crystal	space group	case	method	remark	energy of substitution [eV]
CdHg2Se2Te	No. 8	Sb atom occupying a Te lattice site, 1 in 6	r²SCAN	-	1.44
perovskite YGaO3	-	Sr atom occupying an Y lattice site, 1 in 8	PBEsol	-	4.32
YRu2Ga2C	P4/mmm	Cu substituting for Ru, 1 in 8	HSE06	-	1.91
HfTi2Te6	-	Bi substituting for Ti in a sheet, 1 in 8	r2SCAN+rVV10	doubtful: it includes the strain energy of another functional's geometry	2.40
scheelite-type barium tungsten oxide	No. 88	Bi atom occupying a W lattice site, 1 in 4	LDA	doubtful: it includes the strain energy of another functional's geometry	8.66
wurtz-kesterite Ag2FeSiS4	-	In atom occupying a Si lattice site, 1 in 4	PBEsol	-	0.64
PuH3	P63/mmc	Hf substituting for Pu, 1 in 6	GAM	-	-0.16
La2Ni4SbAs3	P-4m2	Si substituting for Sb, 1 in 4	HSE06	doubtful: it includes the strain energy of another functional's geometry	-0.44
Zn3SSeTe	No. 6	As atom occupying a Te lattice site (site 1 of 2), 1 in 4	PBEsol	doubtful	0.99
Cs2BaCd2Se4	No. 12	Sb atom occupying a Se lattice site (3-fold site), 1 in 12	SevenNet-l3i5 (machine-learned potential)	-	1.66
La6Sb2AsTe3	No. 2	K atom occupying a La lattice site (next to 2 As, 1 Sb and 3 Te), 1 in 18	PBEsol	-	1.60
Sn2As2Se5	No. 164	Bi atom occupying a Se lattice site (next to 3 As), 1 in 20	LDA	doubtful: it includes the strain energy of another functional's geometry	0.40
Cs2PbTe2	No. 15	I atom occupying a Te lattice site, 1 in 12	HSE06	-	-0.27
PtPd3Ga4	No. 146	In atom occupying a Ga lattice site (next to 6 Ga, 6 Pd and 1 Pt), 1 in 16	WC	doubtful: it includes the strain energy of another functional's geometry	0.57
ZnAl3	No. 12	Ga atom occupying a Zn lattice site, 1 in 9	r²SCAN	-	0.06
Ir2Cu3Al5	No. 12	Pd atom occupying a Cu lattice site (10-fold site), 1 in 12	PBEsol	-	-0.93
ZnCN2	C2	Ge substituting for C, 1 in 8	r²SCAN	-	3.32
SnSi6CGe6	No. 8	As atom occupying a Ge lattice site (site 6 of 6), 1 in 18	LDA	doubtful: it includes the strain energy of another functional's geometry	-0.10
Ga3Al3PSb5	No. 25	Sn atom occupying a Sb lattice site (site 4 of 5), 1 in 10	LDA	doubtful: it includes the strain energy of another functional's geometry	0.73
RhIrAl4	No. 123	Ni atom occupying a Rh lattice site, 1 in 4	r²SCAN	-	1.07
α-lead(IV) oxide	No. 60	Ge atom occupying a Pb lattice site, 1 in 8	HSE06	doubtful: it includes the strain energy of another functional's geometry	-2.05
Cu3NbSeTe3	No. 160	Br atom occupying a Se lattice site, 1 in 4	SevenNet-l3i5 (machine-learned potential)	-	0.38
stannite-type Cu2CdGeTe4	-	Sn atom occupying a Te lattice site, 1 in 16	WC	doubtful: it includes the strain energy of another functional's geometry	1.00
ordered Hf1.5Zr0.5Co	No. 26	Ni atom occupying a Co lattice site (next to 5 Hf and 2 Zr), 1 in 8	optB88-vdW	doubtful: it includes the strain energy of another functional's geometry	0.02
Zn3Se2Te	No. 44	I atom occupying a Se lattice site, 1 in 10	HSE06	doubtful: it includes the strain energy of another functional's geometry	2.27
In3Al3P5Sb	No. 6	Ga atom occupying an In lattice site (next to 4 P), 1 in 6	PBEsol	-	-0.22
shandite (Ni3Pb2S2)	-	Ga atom occupying a Ni lattice site, 1 in 12	HSE06	doubtful: it includes the strain energy of another functional's geometry	1.54
HfNb2B4	No. 71	C atom occupying a B lattice site (9-fold site), 1 in 20	mBEEF	-	1.64
MgPbBr4	No. 10	Sn atom occupying a Pb lattice site, 1 in 4	HSE06+D3(BJ)	doubtful: it includes the strain energy of another functional's geometry	0.49
ZrIrCo4	No. 216	Zn atom occupying a Co lattice site, 1 in 16	PBEsol	-	-0.09
Sc2TiRh5B2	No. 127	Ta atom occupying a Sc lattice site, 1 in 8	r2SCAN+SOC	doubtful: it includes the strain energy of another functional's geometry	1.88
triiron silicide	No. 225	Ru atom occupying a Si lattice site, 1 in 8	r²SCAN	-	1.35